Simulation summary

hexagonal Pt<sub>3</sub>Co<sub>13</sub> (P-6m2) / PBEsol / G: 111 GPa / Young's modulus: 290 GPa
4H-zinc sulfide / at 0 K, r2SCAN+rVV10 / largest clamped electro-optic coefficient: 1.92 pm/V / maximum clamped electro-optic figure of merit n³r: 24.4 pm/V / maximum clamped electro-optic figure of merit n³r/ε (ε along the field): 2.88 pm/V
monoclinic Mo<sub>7</sub>Ta (C2/m) / r²SCAN / B<sub>0</sub>: 265 GPa
cubic HfSr<sub>6</sub>O<sub>8</sub> (Fm-3m) / r²SCAN / volume per atom: 17.3 A^3/atom
Pd5Al3 (Pbam) / r2SCAN, from the optical spectrum / Drude plasma frequency: 3.87 eV
hexagonal Mo<sub>3</sub>Sr<sub>2</sub>O<sub>8</sub> (P6<sub>3</sub>mc) / r2SCAN+U / magnetic moment per atom: 0.00 μ_B/atom
Mn12Ge5 (I4/m) / r²SCAN / formation enthalpy: -0.13 eV atom⁻¹
Y2In2S (R-3m) / r2SCAN, for the best-conducting or the mean polarisation (remark: above a zero of ε1 at 5.99 eV that is too damped to count) / lowest plasmon resonance energy (max-conductivity or avg. polarization): 12.68 eV
tetragonal Zn<sub>2</sub>Tb<sub>5</sub>Sb (I4/mcm) / r²SCAN / crystal density: 8.31 g/cm^3 / decomposition energy (negative if stable): -1 meV per atom / DOS(E<sub>F</sub>): 0.61 per eV per atom
cubic AgPd<sub>7</sub> (Fm-3m) / r²SCAN / volume per atom: 15.2 A^3/atom
cubic Sr<sub>4</sub>Te<sub>3</sub> (Pm-3m) / r²SCAN / magnetic moment per atom: 0.00 μ_B/atom
hexagonal Nd<sub>3</sub>KTe<sub>4</sub> (P6<sub>3</sub>/mmc) / r2SCAN+rVV10 / formation enthalpy: -1.68 eV atom⁻¹